According to HSE, the lutetium–yttrium complex (Lu(Hf)–Y(Hf)) in monoclinic HfO2 (charge -1, spin 1/2, about C1 symmetry, nucleus: O with 3 Hf at 2.05 to 2.16 Å, 2.65 Å from the atom with the most spin) (remark: this charge is never the stable one) has a p-projected spin magnetization within the atom's PAW sphere of 0.075 electrons. At the HSE06 band edges on the r2SCAN+rVV10 line-up level, the Rh(111)/w-Ga0.67Sc0.33N(0001)/Rh(111) capacitor in short circuit (8 cation planes thick, ordered alloy with zigzag chains of the rarer cation, fcc Rh strained to fit the film, abrupt single-domain model) (remark: this method missed its lab check) shows an electron barrier Φe at the interface with negative bound polarization charge of 2.22 eV, an electron SBH at the interface on the head side of the polarization vector of 2.51 eV, a hole barrier Φh at the interface with negative bound polarization charge of 2.11 eV and a hole Schottky barrier height with polarization pointing toward the interface of 1.82 eV.